Simulation summary

crystal & theory & remark & reaction enthalpy ΔH at T = 298 K [eV] \\
\hline
reaction 3 Cu(P(CH3)3)Cp(g) + 4 Al(C2H5)3(g) → Cu3Al(s) + 3 AlCp(g) + 3 P(CH3)3(g) + 12 C2H4(g) + 6 H2(g) & ωB97M-V with measured sublimation enthalpies and rev-vdW-DF2's formation energy of the solid & this method missed its lab check & 10.35 \\